Simulation summary

GGA-PBEsol gives Zr2N2O (I4/mmm, #139) a volume of 17.5 Å³ per atom.

r2SCAN+SOC predicts that chalcopyrite ZnSiP2 has a volume of 18.9 Å³ per atom.

HSE gives Pt4Mg3In5 (P-43m, #215) a volume of 21.3 Å³ per atom.

SevenNet-0 (machine-learned potential) predicts that CsAuCdSe2 (Cmme, #67) has a volume of 33.3 Å³ per atom.